Compound & Space group & Theory & Mean density of states in a window of roughly ±0.4 eV centred on EF [states/eV per atom] \\
\hline
CaPtGa & P-6m2 & r²SCAN+SOC & 0.525 \\